Computed values

We ran HISS+SOC on Ag1 Ba1 Ca1 Ir1 N1 [Imma] and found that its V/N is 22.6 Å³/atom. We ran HSE on Cd4BeTe5 [R3m] and found that its min. optical phonon freq. at Γ (imag. as negative) is 23.11 1/cm.